With r²SCAN on HSE06 geometries, we obtain for a complex of a magnesium-on-hafnium substitution and a vacancy on the oxygen sublattice in ordered Hf0.5Zr0.5O2 in No. 7 (polar orthorhombic phase, Hf and Zr in alternate (001) planes, charge +1, spin 1/2, on the O site with 2 Hf and 1 Zr at a mean 2.11 Å, about C1 symmetry, nucleus: Zr with 7 O at 2.10 to 2.22 Å, 2.15 Å from the atom with the most spin) (remark: this charge is never the stable one) a CQ(⁹¹Zr) of 13.0 MHz and a spin-up minus spin-down electron count in the atom's Voronoi cell of -0.014 electrons.
With PBEsol on HSE06 geometries, we obtain for a complex of a magnesium-on-zirconium substitution and a vacancy on the oxygen sublattice in monoclinic zirconium(IV) oxide in No. 14 (charge -1, spin 1/2, on the O site with 3 Zr at a mean 2.09 Å, about C1 symmetry, nucleus: Zr with 6 O at 2.05 to 2.26 Å, 3.43 Å from the atom with the most spin) (remark: not checked against measurements) a CQ(⁹¹Zr) of -44.0 MHz.